Task: estimate the harmonic transition-state theory on optB88-vdW//rev-vdW-DF2 result for the reaction MoH2(EtCp)2* → MoH2(cyclo[C(CHCH3)CHCHCHCH])(EtCp)* + H* on Mo(110) precovered with 9.1 NH per nm² (1.75 nm² cell) (remark: the same calculation in rev-vdW-DF2 missed its lab check on clean surfaces' barriers; the layer has a lower arrangement that the search missed; the layer rearranges into a higher form than its reference, and a lower one may exist; may be too fast, as any rise to the separated fragments isn't counted).
Answer: common logarithm of the reaction probability per surface collision from the gas phase at 300 °C, layer blocking not included 0.0